Simulation summary

Within a collision-limit estimate on ωB97M(2)//PBE0-D3(BJ), the gas-phase reaction V(SiMe3)4 → V(SiMe3)3 + SiMe3 (remark: not checked against measurements) is found to have an upper bound on log10(k∞/s⁻¹) at 200 °C of -1.7, an upper bound on log10(k∞/s⁻¹) at 300 °C of 1.9 and an upper bound on log10(k∞/s⁻¹) at 400 °C of 4.5.

Within a collision-limit estimate on CCSD(T)//PBE0-D3(BJ), the gas-phase reaction [Li(NEtMe)]2 → 2 Li(NEtMe) (remark: not checked against measurements) is found to have an upper bound on log10(k∞/s⁻¹) at 200 °C of -5.6, an upper bound on log10(k∞/s⁻¹) at 300 °C of -1.3 and an upper bound on log10(k∞/s⁻¹) at 400 °C of 1.8.

the gas-phase reaction Zn(SH)2 → Zn(SH) + SH was studied in a collision-limit estimate on r2SCAN-D4//PBE0-D3(BJ) (remark: not checked against measurements), where its upper bound on log10(k∞/s⁻¹) at 200 °C equals -20.5, its upper bound on log10(k∞/s⁻¹) at 300 °C equals -13.9 and its upper bound on log10(k∞/s⁻¹) at 400 °C equals -9.2.

the gas-phase reaction Ge(NMe2)2(OH)2 → Ge(NMe2)2(OH) + OH was studied in a collision-limit estimate on r2SCAN-D4//PBE0-D3(BJ) (remark: not checked against measurements), where its upper bound on log10(k∞/s⁻¹) at 200 °C equals -25.7, its upper bound on log10(k∞/s⁻¹) at 300 °C equals -17.9 and its upper bound on log10(k∞/s⁻¹) at 400 °C equals -12.5.

Within a collision-limit estimate on PBE0-D3(BJ), the gas-phase reaction Se(OH) → Se + OH (remark: not checked against measurements) is found to have an upper bound on log10(k∞/s⁻¹) at 200 °C of -14.6, an upper bound on log10(k∞/s⁻¹) at 300 °C of -9.3 and an upper bound on log10(k∞/s⁻¹) at 400 °C of -5.6.

Within a collision-limit estimate on PBE0-D3(BJ), the gas-phase reaction [Ge(OtBu)2]2 → 2 Ge(OtBu)2 (remark: not checked against measurements) is found to have an upper bound on log10(k∞/s⁻¹) at 200 °C of 10.0 and an upper bound on log10(k∞/s⁻¹) at 300 °C of 11.9.

the gas-phase reaction [AlH2Br]2 → 2 AlH2Br was studied in a collision-limit estimate on PBE0-D3(BJ) (remark: not checked against measurements), where its upper bound on log10(k∞/s⁻¹) at 200 °C equals 2.8, its upper bound on log10(k∞/s⁻¹) at 300 °C equals 5.4 and its upper bound on log10(k∞/s⁻¹) at 400 °C equals 7.1.

Within a collision-limit estimate on ωB97M-V//PBE0-D3(BJ), the gas-phase reaction NiCl → Ni + Cl (remark: not checked against measurements; unsure, as CCSD(T) disagrees; a ground state's spin is unsure) is found to have an upper bound on log10(k∞/s⁻¹) at 200 °C of -26.1, an upper bound on log10(k∞/s⁻¹) at 300 °C of -19.0 and an upper bound on log10(k∞/s⁻¹) at 400 °C of -13.9.

Within a collision-limit estimate on r2SCAN-D4//PBE0-D3(BJ), the gas-phase reaction RuCp2 → RuCp + Cp (remark: not checked against measurements) is found to have an upper bound on log10(k∞/s⁻¹) at 200 °C of -41.4, an upper bound on log10(k∞/s⁻¹) at 300 °C of -30.3 and an upper bound on log10(k∞/s⁻¹) at 400 °C of -22.5.

Within a collision-limit estimate on ωB97M(2)//PBE0-D3(BJ), the gas-phase reaction HfEt3 → HfEt2 + Et (remark: not checked against measurements) is found to have an upper bound on log10(k∞/s⁻¹) at 200 °C of -11.7, an upper bound on log10(k∞/s⁻¹) at 300 °C of -6.3 and an upper bound on log10(k∞/s⁻¹) at 400 °C of -2.5.

the gas-phase reaction Al(CF3)Cl2 → AlCl2 + CF3 was studied in a collision-limit estimate on CCSD(T)//PBE0-D3(BJ) (remark: not checked against measurements), where its upper bound on log10(k∞/s⁻¹) at 200 °C equals -16.8, its upper bound on log10(k∞/s⁻¹) at 300 °C equals -10.7 and its upper bound on log10(k∞/s⁻¹) at 400 °C equals -6.4.

the gas-phase reaction MoF5(NEtMe) → MoF5 + NEtMe was studied in a collision-limit estimate on r2SCAN-D4//PBE0-D3(BJ) (remark: not checked against measurements), where its upper bound on log10(k∞/s⁻¹) at 200 °C equals -4.4, its upper bound on log10(k∞/s⁻¹) at 300 °C equals -0.2 and its upper bound on log10(k∞/s⁻¹) at 400 °C equals 2.8.

Within a collision-limit estimate on PBE0-D3(BJ), the gas-phase reaction [Sc(OSiMe3)3]2 → 2 Sc(OSiMe3)3 (remark: not checked against measurements) is found to have an upper bound on log10(k∞/s⁻¹) at 200 °C of -9.5, an upper bound on log10(k∞/s⁻¹) at 300 °C of -3.4 and an upper bound on log10(k∞/s⁻¹) at 400 °C of 0.9.

Within a collision-limit estimate on r2SCAN-D4//PBE0-D3(BJ), the gas-phase reaction AsCl2(NMe2) → AsCl2 + NMe2 (remark: not checked against measurements) is found to have an upper bound on log10(k∞/s⁻¹) at 200 °C of -5.8, an upper bound on log10(k∞/s⁻¹) at 300 °C of -1.5 and an upper bound on log10(k∞/s⁻¹) at 400 °C of 1.6.

Within a collision-limit estimate on CCSD(T)//PBE0-D3(BJ), the gas-phase reaction SnHI3 → SnI3 + H (remark: not checked against measurements) is found to have an upper bound on log10(k∞/s⁻¹) at 200 °C of -12.8, an upper bound on log10(k∞/s⁻¹) at 300 °C of -7.6 and an upper bound on log10(k∞/s⁻¹) at 400 °C of -4.0.

the gas-phase reaction Pb(OH) → Pb + OH was studied in a collision-limit estimate on PBE0-D3(BJ) (remark: not checked against measurements; spin-orbit coupling is treated only roughly), where its upper bound on log10(k∞/s⁻¹) at 200 °C equals -14.1, its upper bound on log10(k∞/s⁻¹) at 300 °C equals -9.1 and its upper bound on log10(k∞/s⁻¹) at 400 °C equals -5.5.